Calculations on a surface O atom (bonded to H and 2 Hf, and to Hf of the adsorbate; 0.2 Å above the adsorbate-free surface's top heavy atom) beside the adsorbed product of the step O-Hf(NMe2)3* + H2O → O-Hf(NMe2)2(OH)* + HNMe2 (earlier: Hf(NMe2)4 binds at O-H and loses NMe2 as HNMe2) on hydroxylated (001) surface of monoclinic HfO2 with 7.6 bridging OH groups per nm² (surface concentration Γ = 0.95 nm⁻²) with r2SCAN on r2SCAN+rVV10 geometries (remark: the product may have lower forms) yield an O Bader charge (ground state) of -1.36 e and a Bader atomic charge q(O) in the core-hole final state, hole charge counted of -1.02 e.